1. Al3InNb12 (Pmmm, no. 47): r2SCAN reflectance (450 nm) 56 %, reflectance (550 nm) 58 %, reflectance (633 nm) 60 %, reflectance (650 nm) 60 %
2. V4Mn3Co (Pmmm): r2SCAN unscreened plasma energy of free electrons 3.58 eV, least unscreened plasma energy over polarisations 3.23 eV, lowest plasmon 15.87 eV, sunlight absorbed by an opaque piece 43 %, daylight through a 10 nm film 19 %, width of hyperbolic range 0.00 eV